Calculations on orthorhombic MoRuGe (space group No. 62) with r²SCAN yield a largest atomic moment of 0.86 μB, a magnetisation of 0.00 T, a size of the spin polarisation at Fermi level of 0.0 % and a lead of parallel spins over the best other order of -25 meV per magnetic atom.